| Compound | Functional | Nearest-neighbour C_ads–Pt_surf distance [angstrom] | Nearest-neighbour O_ads–Pt_surf distance [angstrom] | Length of the C–H bond in the adsorbed state [angstrom] | Longest C-C bond length in the adsorbate [angstrom] | d$_{max}$(C-O) within the adsorbate [angstrom] |
|---|---|---|---|---|---|---|
| CH2C(O)CHCO adsorbed on Pt(111) | rev-vdW-DF2 | 2.02 | 2.15 | 1.10 | 1.52 | 1.29 |